Formula & Space group & System & Theory & Result \\
\hline
tetragonal Fe$_{6}$NiRh & I4/mmm & - & r2SCAN meta-GGA & volume 12.2 Å³ per atom \\
monoclinic ThPO$_{4}$I & P2$_{1}$/c & - & the learned potential PET-MAD, at its own relaxed structure and not DFT's & volume in a learned potential, at its own relaxed structure 20.70 Å³ per atom; formation energy in a learned potential, at its own relaxed structures -2.903 eV per atom; energy above rivals in a learned potential, at its own relaxed structures -22 meV per atom \\
orthorhombic thallium(I) orthovanadate & Pmc2$_{1}$ & spin-restricted & r2SCAN meta-GGA & volume 19.7 Å³ per atom \\
rhombohedral RePtB$_{2}$ & R-3m & - & DFT (PBE) & density 15.05 g/cm³; cohesive energy 6.62 eV/atom; states at Fermi level 0.41 per eV per atom \\
hexagonal BaLa$_{2}$O$_{4}$ & P6$_{3}$/mmc & - & r2SCAN meta-GGA & volume 17.8 Å³ per atom \\
monoclinic MnHg$_{2}$Tl$_{2}$ & C2/m & - & r2SCAN meta-GGA & volume 24.9 Å³ per atom \\
orthorhombic K$_{2}$CuAs & Cmcm & - & r2SCAN meta-GGA & volume 27.7 Å³ per atom \\
monoclinic W$_{9}$O$_{25}$Cl$_{4}$ & Pc & - & r2SCAN meta-GGA & energy of formation -2.17 eV per atom \\
LaMnSiN3 & Cm & - & r2SCAN meta-GGA & theoretical band gap 1.26 eV \\
Rb2PbBr6 & Fm-3m & - & r²SCAN+rVV10 & density 4.65 g/cm³; energy above competing phases 32 meV/atom; cohesive energy 2.77 eV/atom \\
monoclinic NaMnSe$_{2}$ & Pm & - & r2SCAN meta-GGA & net moment 0.00 μB per atom \\
triclinic W$_{2}$MoO$_{2}$Br$_{11}$ & P1 & - & r²SCAN+rVV10 & density 4.96 g/cm³; energy above competing phases 21 meV/atom; cohesive energy 3.72 eV/atom \\
orthorhombic MnTiO$_{2}$F$_{2}$ & Pmmm & - & r²SCAN+U & volume 11.7 Å³ per atom \\
cubic perovskite strontium zirconium oxide & - & - & HSE06 hybrid DFT & net moment 0.00 μB per atom \\
hexagonal K$_{3}$AcBr$_{6}$ & P-6m2 & - & r²SCAN0 & theoretical least direct gap 5.68 eV; density 3.62 g/cm³; energy above competing phases 65 meV/atom \\
rhombohedral MgAl$_{2}$Se$_{4}$ & R-3m & - & r2SCAN meta-GGA & theoretical band gap 1.73 eV \\